Calculated properties

Sc2MgS3 [Pnma, no. 62] by r²SCAN → Drude plasma energy ħΩ_p 3.94 eV, square root of the mean-square Fermi velocity 5.46 ×10⁵ m/s, ρ_0 × λ 18.3 ×10⁻¹⁶ Ω m², min. plasma freq. 2.65 eV, highest plasma frequency ω_p in any direction 5.02 eV, resistivity × MFP along the best axis 12.6 ×10⁻¹⁶ Ω m²
In4La3Si [I4/mcm, no. 140] by r²SCAN → reflectance at a wavelength of 450 nm 52 %, reflectance at a wavelength of 550 nm 51 %, reflectance at a wavelength of 633 nm 50 %, reflectance at a wavelength of 650 nm 50 %
Ac4NiGa3O12 [I4/mmm] by HSE → calculated energy gap 1.69 eV
In8AgCa2 [P4/mmm, no. 123] by r²SCAN → reflectance at a wavelength of 450 nm 76 %, reflectance at a wavelength of 550 nm 78 %, reflectance at a wavelength of 633 nm 79 %, reflectance at a wavelength of 650 nm 80 %
RaSnF4 [P4/nmm] by HSE → calculated E_g (direct) 4.51 eV, calculated band gap including spin-orbit coupling 4.44 eV, calculated lowest direct bandgap including spin-orbit interaction 4.49 eV
NbNdBa2O6 [Fm-3m, no. 225] by r²SCAN → bulk modulus B_0 141 GPa
CrTaTi [Amm2, no. 38] by r²SCAN → saturation magnetisation μ_0M_s 0.16 T, spin polarisation at the Fermi level 1 %
InPt6Rh5 [Cmmm, no. 65] by r²SCAN → density of states at the Fermi energy 1.21 per eV per atom
Na4CuMo3O12 [P-1] by r²SCAN shifted to the HSE06 gap → index of refraction at 589 nm along a principal axis tilted 44° from b 1.83, real part of the refractive index at 589 nm with the electric field 44° off the a axis 1.86, index of refraction at 589 nm along a principal axis tilted 53° from b 1.87
AgPd4Mg [C2/m, no. 12] by r²SCAN → Pd-4d N(E_F) per eV per Pd atom 0.48, Ag-4d N(E_F) per eV per Ag atom 0.073
Au5Sn6 [C2/m] by r²SCAN → real part of the dielectric function at 633 nm -23, optical dielectric constant (imaginary part, 633 nm) 24
BiAgS2 [R-3m, no. 166] by r²SCAN+rVV10 shifted to the HSE06 gap → calculated offset of the absorption onset above the band gap 0.76 eV, direct absorption edge (α = 10 μm⁻¹) 2.87 eV, direct-transition absorption coefficient α(589 nm) 0.00 per μm, ideal PCE at 0.5 μm absorber thickness (direct transitions only) 6.1 %
TlMgSb [Pnma, no. 62] by HSE → calculated E_g (direct) 0.94 eV, calculated band gap including spin-orbit coupling 0.38 eV, calculated lowest direct bandgap including spin-orbit interaction 0.81 eV
Y2CeRb2S6 [C2/m, no. 12] by r²SCAN with spin–orbit coupling → r2SCAN gap with SOC 1.41 eV
Ag6SnBi [Pmm2], 119Sn Mössbauer spectrum by r²SCAN → Sn IS vs. CaSnO3 or SnO2 2.13 mm/s, Sn Mössbauer ΔE_Q -0.09 mm/s, EFG tensor eigenvalue V_zz for Sn 1.05 ×10²¹ V/m², tin electric field gradient (EFG) asymmetry parameter 0.16
Y8AsTe4Se3 [R-3m, no. 166] by r²SCAN+rVV10 → n(Y 4d) per atom summed over filled states 2.2, n(As 4s) per atom summed over filled states 1.5, As 4s-band center vs. E_F (occupied states) -11.71 eV, n(As 4p) per atom summed over filled states 3.9, As 4p-band center vs. E_F (occupied states) -3.63 eV, n(Te 5s) per atom summed over filled states 1.6